Simulation summary

Ba2FeNbO6 (Amm2), +0.8% biaxial strain in the (001) plane | SevenNet-0 (machine-learned potential) | atomic volume: 14 Å³ per atom
ordered InSe0.5S0.5 (R3m) | PBE+D3 | atomic volume: 28 Å³ per atom
1T-platinum(IV) selenide (P-3m1) | PBE+D3(BJ) | bulk modulus B_0: 70 GPa
SnO, sheet, +1.5% biaxial strain in its plane | SevenNet-0 (machine-learned potential) | strain energy per atom: 3.525 meV/atom | average in-plane stress (tensile positive): 0.968 N/m
Sn7Ge (P-43m), -1.5% biaxial strain in the (110) plane | LDA | atomic volume: 31 Å³ per atom
Ga4SbAs3 (P-43m) | PBEsol | enthalpy of formation: -0.2 eV/atom
ScNbO4 (scandium orthoniobate) (P-4m2) | PET-OMAD-S (machine-learned potential) | atomic volume: 10 Å³ per atom
SiO2 (silicon(IV) oxide) (Cmcm), +1% biaxial strain in the (100) plane, other dimensions held | r2SCAN | mean NN distance: 1.614 angstrom | shortest center-to-vertex distance in the O coordination polyhedron: 1.610 angstrom | maximum distance from O to its first-shell neighbors: 1.620 angstrom
NaCrAs2O7 (P21) | PBE+U | max. atomic spin moment m_s: 2.930 μB
KMoS2 (P-1), -2% uniaxial strain along [100] | PBE | atomic volume: 20 Å³ per atom
Al4C2Ge (R3m), at 6 GPa | r2SCAN | atomic volume: 13 Å³ per atom
Au2BiSbS4 (Cc) | PBEsol+D3 | direction-averaged hole mass m_h (harmonic mean): 0.651 m_0
Hf2Zr3MoN6 (Cm), -2.25% biaxial strain in the (100) plane | PET-OMat-S (machine-learned potential) | strain energy per atom: 18.03 meV/atom | average in-plane normal stress (+ tensile, − compressive): -11.55 GPa
CsKMgSe2 (P-4m2) | LDA (remark: doubtful) | direction-averaged hole mass m_h (harmonic mean): 1.256 m_0
ordered CdS0.5Se0.375Te0.125 (Pm), +2% uniaxial strain along [001] | PBE | strain energy per atom: 1.984 meV/atom | uniaxial stress σ (positive in tension): 1.127 GPa
CaCo2O4 (Cmcm), -0.75% biaxial strain in the (001) plane | LDA | D(E) averaged from about 0.4 eV below to about 0.4 eV above E_F: 0.590 states/eV per atom | strain energy per atom: 0.993 meV/atom | average in-plane normal stress (+ tensile, − compressive): -2.754 GPa